Simulation summary

[r2SCAN+rVV10] Ru(0001) surface with a full monolayer of hydrogen adsorbed at fcc sites, H2 adsorbed, surface cell area 1.01 nm²: shortest hydrogen–ruthenium distance, from the molecule to the surface = 3.38 Å, Q_Bader(adsorbate) = -0.01 e